First-principles data

Al6PAs3Sb2 [P3m1], keeping the Ga6PAs3Sb2 lattice; r²SCAN+D4; theoretical bandgap energy 0.96 eV
ordered Ge0.5Si0.5O2 [Cmmm], biaxially strained by +1.6% in the (010) plane, cell otherwise fixed; vdW-DF2; theoretical bandgap energy 1.59 eV
Nb8TeS3 [I4mm]; HSE12s; theoretical bandgap energy 0.00 eV
Ga3CdRh2 [Fmmm]; HSE06; theoretical bandgap energy 0.00 eV
WTaN2 [P-6]; HSE06; theoretical bandgap energy 0.00 eV
BiY4La4Sb3 [I4mm]; HSE06; theoretical bandgap energy 0.00 eV
CuNiCo [I4mm]; HSE06; theoretical bandgap energy 0.00 eV
LuYLiF7 [Amm2]; r2SCAN; theoretical bandgap energy 6.26 eV